| crystal | case | theory | remark | result |
|---|---|---|---|---|
| amorphous SiO2 with 4.1 OH per nm² | reaction [C5H7O2]* + MoF6 → F* + [C5H7O2]MoF5* at a full inhibitor layer of acetylacetone (enol) (bound by Hacac → C5H7O2* + H*; 0.7 per nm²), 1.45 nm² cell, gas at 10 Pa | transition-state theory on rev-vdW-DF2//r²SCAN+rVV10 | not checked against measurements; an unconfirmed saddle; one patch of a glass that a learned potential made; the slab has a lower form; with estimated vibrations | log10(k/s⁻¹) from the adsorbed state at 400 °C 4.5 |
| N on O's site in amorphous InGaZnO4 | at an O site originally bonded to Zn at 1.97 Å, In at 2.06 Å, In at 2.20 Å, In at 2.21 Å | HSE06 | a learned potential made the glass; not checked against measurements, and a related check on crystals missed; one site in one model | (+/-) level relative to the valence band maximum 0.96 eV |
| bare W(110) | reaction [C4H10O3P]H* + Hf(OtBu)4 → [C4H10O3P]Hf(OtBu)3* + tBuOH (Hf(OtBu)4 = tetrakis(tert-butoxo)hafnium) at a full inhibitor layer of butylphosphonic acid (bound by BuPO3H2 → PC4H10O3* + ½ H2; 5.4 per nm²), 1.48 nm² cell, gas at 10 Pa | transition-state theory on r²SCAN+rVV10 | not checked against measurements; a lower path may exist; from a constrained structure, not a true saddle; the final products' energy is unknown; with estimated vibrations | log10 of the net turnover frequency in s⁻¹ at 150 °C, neglecting competing reactions -67.4; log10 of the net turnover frequency in s⁻¹ at 250 °C, neglecting competing reactions -55.9; log10 of the net turnover frequency in s⁻¹ at 350 °C, neglecting competing reactions -48.1 |
| m-HfO2 | H_i–F_O complex, O sublattice position coordinated by 3 Hf atoms, mean separation 2.08 Å, total spin magnetization 1 μB (charge state +1), 0 μB (charge state 0), metastable state of the 0 defect | r²SCAN | one charge is never the lowest (negative U); this method missed its lab check | (+/0) level relative to the valence band maximum 4.56 eV; donor ionization energy (+/0) 0.02 eV |